First-principles data

formula, space group, case, functional, result
CsPd₅SnTe₂, P4/mmm, -, r²SCAN+rVV10, modulus of rigidity 21 GPa; Young's modulus 55 GPa
CuGaSnSeS3, Pc, P on S's site, "r²SCAN, against HSE06's band edges", donor ionisation energy (EC − ED) 1.52 eV; depth of the defect's deepest level from the nearer band edge 0.88 eV; acceptor ionization energy ΔEA from the valence band edge 1.04 eV
Rb₂TeCl₂F₄, P1̄, -, r2SCAN meta-GGA, magnetic moment 0.0 μ_B/atom
Ba4CuNiTi2O12, C2/m, -, r2SCAN meta-GGA, modulus of rigidity 62 GPa; Young's modulus 159 GPa
Ta₆Ru₆SiTe₂₃, Cm, -, r2SCAN meta-GGA, modulus of rigidity 15 GPa; Young's modulus 37 GPa
BaCuAl₄Si₂, R3̄m, -, r2SCAN meta-GGA, formation energy per atom -0.3 eV/atom
TiTe₅, Cmcm, -, r²SCAN+D4, cell volume per atom 32 Å³/atom
Ba₃AlO₄F, I4/mcm, -, G0W0 from r²SCAN, calculated Eg (G0W0) 6.38 eV
CdTe, Pbca, -, r²SCAN+rVV10, magnetic moment 0.0 μ_B/atom
K₈Hg₂In₅VTe₁₆, P4̄2m, -, r²SCAN+rVV10, calculated density 5.23 g cm⁻³; decomposition energy (negative if stable) 38 meV per atom; atomization energy per atom 2.88 eV/atom
Ti₄(CN₂)N₄, Immm, (101)-oriented surface, r2SCAN meta-GGA, electron work function 3.9 eV
Zr₄As₃, I4̄3d, (321)-oriented surface, r2SCAN meta-GGA, surface energy per unit area 1.5 J m⁻²